Simulation summary

PdAu8 (space group I4/mmm, tetragonal) was studied in GGA-PBEsol, where its single-crystal elastic constant C33 equals 197.2 GPa, its single-crystal elastic constant C44 equals 41.13 GPa, its polycrystalline Poisson's ratio ν (Hill average) equals 0.427, its polycrystalline longitudinal sound velocity equals 3.405 km s⁻¹, its vt (polycrystal) equals 1.212 km s⁻¹ and its θD from elastic constants equals 160.3 K.